First-principles data

r²SCAN with semicore states predicts that a Ga atom (bonded to 4 O at 1.78 to 1.88 Å) in underdense amorphous InGaZnO4 of density 5.53 g/cm³ (defect-free, quenched sample 3) (remark: such values missed their lab check; a learned potential made the glass; the sign means little, as η is near 1) has a ⁷¹Ga QCC (C_Q) of 25.2 MHz.